Simulation summary

crystal, system, functional, remark, smallest-magnitude principal value of the ⁷⁵As hyperfine tensor [MHz], ⁷⁵As principal hyperfine coupling constant of intermediate magnitude [MHz], ⁷⁵As hyperfine principal component Azz (largest in magnitude) [MHz]
gallium arsenide (GaAs), "substitutional vanadium impurity at the Ga site, charge -1, spin 3/2, about C3v symmetry, nucleus: As with 3 Ga at 2.42 to 2.44 Å and 1 V at 2.51 Å, 2.51 Å from the atom with the most spin, mean of 3 alike", HSE06, the isotropic part lacks core polarization; in a test radical the isotropic part was over 25% off the all-electron value, -42.3, -43.1, -50.9